formula, space group, system, method, remark, result
In2PSb, P3m1, "Ge substituting for P, 1 in 9", r²SCAN, -, "near-Fermi-level density of states (DOS, window half-width ≈ 0.4 eV) 0.140 states/eV per atom"
monoclinic Ca4AlSn3, #15, "zirconium dopant on a calcium site, 1 out of 16", vdW-DF2, -, "near-Fermi-level density of states (DOS, window half-width ≈ 0.4 eV) 0.355 states/eV per atom"
orthorhombic Au4InBi, #63, "lead dopant on an indium site, doped with 12.5% lead", HISS, doubtful, "near-Fermi-level density of states (DOS, window half-width ≈ 0.4 eV) 0.271 states/eV per atom"
Sn6Ge3Si, Cm, -, BLYP, -, "near-Fermi-level density of states (DOS, window half-width ≈ 0.4 eV) 0.120 states/eV per atom"
cubic Ta3Mo5, #229, "neutral tantalum-site vacancy, 32 atoms per supercell", GGA-PBEsol, -, "near-Fermi-level density of states (DOS, window half-width ≈ 0.4 eV) 0.715 states/eV per atom"
Ni3Ag6In2, C2/m, -, r²SCAN, -, "near-Fermi-level density of states (DOS, window half-width ≈ 0.4 eV) 0.490 states/eV per atom"
ScTaCr4, F-43m, -, HSE, -, "near-Fermi-level density of states (DOS, window half-width ≈ 0.4 eV) 0.399 states/eV per atom"
tetragonal NbCrPt6, #123, "iron dopant on a chromium site, 1 out of 4", r²SCAN, -, "near-Fermi-level density of states (DOS, window half-width ≈ 0.4 eV) 0.664 states/eV per atom; spin polarisation near the Fermi level 22.42 %; total magnetic moment per cell 16.18 μB; max. atomic spin moment ms 3.647 μB"
tetragonal Pt2CuZn, #123, -, HSE03, "doubtful: the average over energy may be far from the value at the Fermi level itself, and can even change the other way", "near-Fermi-level density of states (DOS, window half-width ≈ 0.4 eV) 0.320 states/eV per atom"
hexagonal Co3Pd4Ni, #187, "silver dopant on a palladium site (site 2 of 2), doped with 6.25% silver", GGA-PBEsol, -, "near-Fermi-level density of states (DOS, window half-width ≈ 0.4 eV) 1.123 states/eV per atom; spin polarisation near the Fermi level -65.72 %; total magnetic moment per cell 29.53 μB; max. atomic spin moment ms 1.982 μB"
CaPt3P, Pm, "neutral P vacancy, 30-atom cell", HSE, -, "near-Fermi-level density of states (DOS, window half-width ≈ 0.4 eV) 0.268 states/eV per atom"
AlB2-type molybdenum diboride, -, -, SCAN, -, "near-Fermi-level density of states (DOS, window half-width ≈ 0.4 eV) 0.468 states/eV per atom"
Sc3NiC4, Immm, "Zr substituting for Sc (8-fold site), 1 in 12", r²SCAN, -, "near-Fermi-level density of states (DOS, window half-width ≈ 0.4 eV) 0.282 states/eV per atom"
tetragonal Ti2Fe2RhPtAl2, #115, "gold dopant on a rhodium site, 1 out of 4", r²SCAN, -, "near-Fermi-level density of states (DOS, window half-width ≈ 0.4 eV) 0.447 states/eV per atom; spin polarisation near the Fermi level 38.06 %; total magnetic moment per cell 6.033 μB; max. atomic spin moment ms 1.482 μB"
cubic YAl4Sn, #216, -, LDA, -, "near-Fermi-level density of states (DOS, window half-width ≈ 0.4 eV) 0.602 states/eV per atom"
TiAl3-type Pd3In, -, "rhodium dopant on a palladium site (site 2 of 2), 1 out of 24", HISS, -, "near-Fermi-level density of states (DOS, window half-width ≈ 0.4 eV) 0.318 states/eV per atom"